1. S for Si in plane 4 (site 6, with 4 Si as neighbours) at a contact of amorphous Ti0.50Si0.50 on Si, wide sample 8: PET-MAD (a learned potential, unrelaxed) segregation energy from the bulk -0.422 eV
2. Mo Σ3(110) twist GB co-doped with S and O on the large- and small-volume substitutional sites, respectively: LDA (SIESTA, on a learned potential's structure, single-ζ) specific resistance 1.031 fΩ m²
3. oxygen on a monolayer of Tc on W on Tc(0001) at +7.5% strain: r2SCAN (VASP, four layers) O adsorption energy at 1/4 ML -4.18 eV, O adsorption energy from 1/4 to 1/2 ML -3.97 eV, O adsorption energy from 1/2 to 1 ML -2.80 eV, change in work function at 1/4 ML 0.14 eV, upright O vibration at 1/4 ML 456 cm⁻¹
4. Ga_Si at the a-Ti$_{0.50}$(Si,Ge)0.50/Si$_{0.5}$Ge$_{0.5}$ contact (sample 14, plane 4, site 1, neighbours: 2 Ge, 2 Si): r2SCAN (VASP, relaxed) segregation energy from the bulk -0.268 eV, shift of the electron barrier 0.651 eV, volume added by the dopant 1.12 Å³
5. C at void site 1 (no neighbors) in the film of an a-Ti$_{0.33}$Si$_{0.67}$/Si contact (sample 4): r2SCAN (VASP, relaxed, force limit: 0.01) segregation energy from the bulk -0.13 eV, shift of the electron barrier -0.0445 eV, volume added by the dopant 2.54 Å³
6. C-doped Cu Σ3(112) grain boundary (interstitial site 1, 4-fold supercell): PET-MAD (a learned potential) segregation energy per defect -0.615 eV, boundary energy 0.497 J/m², excess volume 0.192 Å
7. Σ13(510) grain boundary in W with B at interstitial site 1 and Si at the roomy substitutional site: PET-MAD (a learned potential, grain ang: 18, relaxed ang: 12) segregation energy per defect -1.64 eV, excess volume 1.03 Å
8. oxidative addition of the H$_3$Ge–Cl bond to SiFCl: OrbMol (a learned potential, on PBE0 structures) binding energy of the complex 22.39 kJ/mol, insertion barrier 43.50 kJ/mol, reaction energy -163.96 kJ/mol
9. O/V/Tc/V(110): PET-MAD (a learned potential) O adsorption energy at 1/4 ML -6.17 eV, O adsorption energy from 1/4 to 1/2 ML -5.66 eV, O adsorption energy from 1/2 to 1 ML -4.78 eV, upright O vibration at 1/4 ML 523 cm⁻¹
10. oxygen on a monolayer of Ni on Ru(0001) at -2.5% strain: the mean of r2SCAN and BEEF-vdW O adsorption energy at 1/4 ML -2.58 eV, O adsorption energy from 1/4 to 1/2 ML -1.98 eV, O adsorption energy from 1/2 to 1 ML -0.594 eV, change in work function at 1/4 ML 0.77 eV, upright O vibration at 1/4 ML 438 cm⁻¹, energy of swapping the top two layers under oxygen 0.21 eV/atom
11. substitutional Ga on Si site 1 of plane 3, with 4 Si nearest neighbors, in sample 22 of an amorphous Ti$_{0.50}$Si$_{0.50}$ contact to Si: r2SCAN meta-GGA volume added by the dopant 1.33 Å³, energy left once the dopant is taken out 0.00069 eV, volume change left once the dopant is taken out, in size 0.11 Å³
12. Sb_Si at the a-Ni$_{0.50}$Si$_{0.50}$/Si contact (sample 1, plane 2, site 4, neighbours: 2 Ni, 3 Si): r2SCAN (VASP, relaxed) segregation energy from the bulk -0.466 eV, shift of the electron barrier -0.215 eV, volume added by the dopant 7.10 Å³
13. 5-fold supercell of the Σ11(113) copper boundary with S on the compressed lattice site and C at both the expanded lattice site and interstitial position 1: LDA (SIESTA, on a learned potential's structure, single-ζ, transmission mesh ang: 180) specific resistance 0.6816 fΩ m²
14. Σ19(331) grain boundary in Ir with S at interstitial site 1: PET-MAD (a learned potential) segregation energy per defect -2.37 eV, excess volume 1.05 Å
15. B migration along Se–Si⁴⁺–O (Se replacing O) at the Si(111)/SiO$_2$ interface (model D, around site 27, Si–O–Si angles 148° and 131°): HSE06 (CP2K, on relaxed structures) formation energy relative to the atom in crystalline Si 0.871 eV, energy change in the hop 1.57 eV
16. sample 1 of the Si$_{0.5}$Ge$_{0.5}$/amorphous Ti$_{0.50}$(Si,Ge)0.50 junction with Si replaced by P at site 3 of plane 1 (neighbour shell of 1 Ti, 1 Ge and 2 Si): r2SCAN (VASP, relaxed, force limit: 0.01) segregation energy from the bulk -0.947 eV, shift of the electron barrier -0.280 eV, volume added by the dopant -0.0946 Å³